Cu4In in #187 | GGA-PBEsol | D_calc 8.919 g/cm³ | mean nearest-neighbor separation 2.576 Å | cell parameter a 2.783 Å | unit-cell parameter c 20.48 Å | mean Cu-site bond distance (CN = 12) 2.673 Å
Ta3SnTe6 in P63/mcm | WC (remark: doubtful: it includes the strain energy of another functional's geometry) | formation energy from the elements -0.29 eV atom⁻¹
HfZrO4 in P-4m2 | GGA-PBEsol | volume 10.9 Å^3/atom
ordered Sn0.1Si0.4Ge0.5 in #44 | r²SCAN | hole conductivity effective mass (directional harmonic mean) 0.147 m_0
PdPtSbP in P3m1 | DFT-LDA (remark: doubtful: it includes the strain energy of another functional's geometry) | formation energy from the elements -0.31 eV atom⁻¹
PbTiO2Se in #25 | rev-vdW-DF2 | D_calc 6.754 g/cm³ | mean nearest-neighbor separation 2.162 Å | cell parameter a 3.711 Å | unit-cell parameter b 5.082 Å | unit-cell parameter c 4.771 Å | mean Se-site bond distance (CN = 4) 2.713 Å
Sn2Ge3Se2Te3 in #8, (001) in-plane biaxial strain of -1.5% | GGA-PBEsol | theoretical band gap Eg 0.00 eV
D022 TaNi3 in I4/mmm | revTPSS (remark: doubtful: it includes the strain energy of another functional's geometry) | formation energy from the elements -0.35 eV atom⁻¹